{"formula": "La3Pd2Zn9", "sg": "Immm", "xc": "r2SCAN", "real dielectric function ε1(633 nm)": -8.6, "ε″(633 nm)": 17}
{"formula": "CaPd3", "sg": "Pm-3m", "xc": "r2SCAN", "real dielectric function ε1(633 nm)": -0.86, "ε″(633 nm)": 14}